Compound & Method & Remark & Standard deviation over sites of the filled Kohn-Sham level of H (charge -1) [eV] \\
\hline
interstitial H in amorphous InGaZnO$_{4}$ (cooling rate of 3 × 10¹² K/s) & DFT-r2SCAN & a learned potential made the glass; probably too shallow; leaves out levels buried in the valence band & 0.18 \\